SiO2/Si0.5Ge0.5(001) strained to Si, Si dangling bond (backed by two Si and one Ge, a centre of the Pb family) near the interface, 0.9 Å into the Si0.5Ge0.5 from interface 1, total charge 0, reaction: Si-H + H2O → Si-OH + H2
functional: HSE06 hybrid DFT
remark: one path at one site in one model; the reactants have a lower arrangement; not checked against measurements
reactant-state energy measured from the neutral passivated site and a gas-phase H2O molecule at infinite separation: 0.22 eV

Si_2O≡Si dangling bond near the Si(001)/HfSiO4 interface, 0.6 Å into the Si from interface 2, the lower (001) face of Si against HfSiO4, total charge 0, reaction: Si-Cl + H2O → Si-OH + HCl
functional: RPBE
remark: one path at one site in one model; not checked against measurements
reactant-state energy measured from the neutral passivated site and a gas-phase H2O molecule at infinite separation: -0.08 eV
final-state energy relative to the isolated neutral passivated site and gas-phase H2O: 1.35 eV